Simulation summary

compound	space group	system	method	remark	result
tetragonal Ge5Sn	I-4m2, #119	-	DFT (PBE)	doubtful	density of states N(E) averaged over approximately EF ± 0.4 eV 0.072 states/eV per atom
YN (yttrium mononitride)	-	(001)-oriented film, thickness t ≈ 15 Å	PBE0@PBE	-	ionization potential (IP) 4.30 eV